Simulation summary

Within rev-vdW-DF2, Mo(321) with adsorbed MoI3 (remark: a bond is so stretched that an adsorbate may be little more than its pieces; some starts fell apart, so it may be short-lived) is found to have a vibrational zero-point energy change accompanying adsorption of 0.02 eV, a Bader charge on the adsorbate (net) of -1.10 e, a ΔΦ_ads at an area of 1.11 nm² per adsorbate of 0.01 eV and a maximum harmonic vibrational wavenumber of the adsorbate of 205 cm-1.